First-principles data

crystal, symmetry, system, theory, calculated band gap [eV], measured
BiInTe2, R-3m, -, r2SCAN+rVV10, 0.00, -
CdZnSi2As4, I-4, -, HSE06 hybrid DFT, 1.69, -
Zr3Pb2N2, R-3m, -, r2SCAN meta-GGA, 0.00, -
Bi2S3 (bismuth sulfide), R-3m, -, HSE06+D3, 1.40, Bi2S3 (Pnma): band gap 1.3 eV (298 K)
MgMnO3, R-3, -, HSE06 hybrid DFT, 4.29, -
Zr7SnO16, P-1, start: r²SCAN, GW (G0W0@r2SCAN), 5.15, -
C2H6BPO3, P3, -, HSE06 hybrid DFT, 6.84, -
B7O2N5F2, P21, -, HSE06 hybrid DFT, 6.03, -